According to Boltzmann equation in the hybrid HSE06, with Ru's mass set to 69.7, BO3Ru (R-3c) (temperature: 300, mass of: Ru, mass: 69.7) (remark: without scattering by spins) has a lattice thermal conductivity along b at 300 K by the Boltzmann equation in HSE06, with one element's mass changed of 57.53 W/(m K) and a lattice thermal conductivity along c at 300 K by the Boltzmann equation in HSE06, with one element's mass changed of 52.50 W/(m K).
At the DFT-r2SCAN level, BaO24P6Zr4 (R-3) shows a computed band gap of 5.2 eV.
According to r²SCAN with independent particles and HSE06's gap, where absorption reaches 1 per μm, Al2AuHgLiMg3O8 (P2/m) has a photon energy at which absorption reaches 1 per μm of 1.77 eV.
At the DFT-r2SCAN level, Pt2Si (I4/mmm) shows a shear modulus of 76 GPa and a Young's modulus of 205 GPa.